First-principles data

| Formula | Theory | Remark | Rate per path of exchange with a surface atom (25 °C) [s⁻¹] | Rate per path of exchange with a surface atom (100 °C) [s⁻¹] | Rate per path of exchange with a surface atom (250 °C) [s⁻¹] | Rate per path of exchange with a surface atom (400 °C) [s⁻¹] |
|---|---|---|---|---|---|---|
| individual Au atom on the (110) surface of Cu | transition-state theory on RPBE with r2SCAN+rVV10's prefactor | the same calculation in r2SCAN+rVV10 missed its lab check on barriers; the prefactor is assumed, and may be tenfold off | 3.4e+06 | 4.6e+07 | 9e+08 | 4.7e+09 |